ScMg3Rh4 (space group R-3m); r2SCAN; dNN(Mg–Rh) 2.66 Å; dNN(Sc–Rh) 2.69 Å
FeNiPt2 (space group Cmmm); r2SCAN; dNN(Fe–Pt) 2.65 Å; dNN(Ni–Pt) 2.65 Å
SrCdGe (space group Pnma); r2SCAN; dNN(Cd–Ge) 2.80 Å; dNN(Sr–Ge) 3.27 Å
Na3Ca2NbSe6 (space group C2/m); r²SCAN+rVV10; dNN(Nb–Se) 2.61 Å; dNN(Ca–Se) 2.90 Å; dNN(Na–Se) 2.90 Å
Sc6Ni2Te (space group Immm); r2SCAN; dNN(Ni–Ni) 2.48 Å; dNN(Sc–Ni) 2.48 Å; dNN(Sc–Te) 2.89 Å
Ti4C2S (space group Cmcm); r2SCAN; dNN(Ti–C) 2.10 Å; dNN(Ti–S) 2.40 Å
LiEuUF8 (space group I-4); r²SCAN+U; dNN(Li–F) 1.91 Å; dNN(U–F) 2.25 Å; dNN(Eu–F) 2.29 Å
ZnPdScO4 (space group C2/c); r2SCAN; dNN(Zn–O) 1.98 Å; dNN(Pd–O) 2.05 Å; dNN(Sc–O) 2.09 Å
Mg30NiNbO32 (space group P4/mmm); r²SCAN+U; dNN(Mg–O) 2.00 Å; dNN(Ni–O) 2.11 Å; dNN(Nb–O) 2.22 Å
ordered Rb0.5K0.5C (space group Pnma); r2SCAN; dNN(C–C) 1.26 Å; dNN(K–C) 2.95 Å; dNN(Rb–C) 3.20 Å
ZrTi3 (space group Pmmn); r2SCAN; dNN(Ti–Ti) 2.91 Å; dNN(Zr–Ti) 2.99 Å
Ba4La2Cu2O9 (space group P-4n2); r²SCAN+U; dNN(Cu–O) 1.96 Å; dNN(La–O) 2.32 Å; dNN(Ba–O) 2.62 Å
Y4SnPTe2 (space group P2/m); r²SCAN+rVV10; dNN(Y–P) 2.87 Å; dNN(Y–Sn) 2.97 Å; dNN(Y–Te) 3.09 Å
TlH3F4 (space group R-3c); r2SCAN; dNN(H–F) 0.98 Å; dNN(Tl–F) 2.85 Å
Rb5AuBi2 (space group R-3m); r²SCAN+rVV10; dNN(Au–Bi) 2.73 Å; dNN(Rb–Bi) 3.67 Å; dNN(Rb–Au) 3.70 Å; dNN(Rb–Rb) 3.89 Å
Ca3Fe2Ge7 (space group Cmmm); r2SCAN; dNN(Fe–Ge) 2.33 Å; dNN(Ca–Ge) 3.02 Å